a free-standing (111) film of 5 cation layers cut from monoclinic (P21/c) HfO2, with 6 H2O taken up on each face per 49 Å² cell by r²SCAN+rVV10 (remark: not checked against measurements; some molecules are loosely bound and turn easily; sensitive to the arrangement of H; the k-mesh can miss a band edge) => ionisation energy (mean of both faces) 6.03 eV, average electron affinity (EA) of the top and bottom surfaces 1.29 eV, computed band-gap energy (counting any surface states) 4.74 eV
free-standing (100) slab of tetragonal (P42/nmc) ZrO2 with 5 cation layers, clean slab, indexed to a 3.6 × 3.6 × 5.2 Å bulk cell by one-shot HSE06 on r²SCAN+rVV10 orbitals and geometries (remark: this method missed its lab check; the k-mesh can miss a band edge) => bulk-referenced ionization potential (average of the two surfaces) 6.78 eV